Crystal & Space group & Method & Atomic volume [A^3/atom] \\
\hline
Gd3AuO4F2 & P-1 & r²SCAN & 15.2 \\